DFT results

With HSE06, we obtain for Mn3CoFe6Ni6 (I4mm) a magnetization M of 2.21 μ_B/atom.
With TM, we obtain for Ti3Pt (Pm-3n) an E_form of -0.61 eV atom⁻¹.